DFT results

thermal ALD cycle MoO2Br2 / purge / H2 / purge for Mo on Mo(321), doses: 10 Pa for 2 s then 100 Pa for 10 s, with 5 s purges by a mean-field microkinetic model on RPBE//rev-vdW-DF2 (worse than guessing on published processes) (remark: this model missed its lab check; every site acts as a step edge in the model; saturation is unsure, as dense layers rebuild the surface; no growth of Mo; that may be false, as this functional puts deposition too far uphill) -> net Mo gain per ALD cycle at a substrate temperature of 100 °C 0.00 atoms/nm², net Mo gain per ALD cycle at a substrate temperature of 200 °C 0.00 atoms/nm², net Mo gain per ALD cycle at a substrate temperature of 300 °C 0.00 atoms/nm², net Mo gain per ALD cycle at a substrate temperature of 400 °C -0.025 atoms/nm²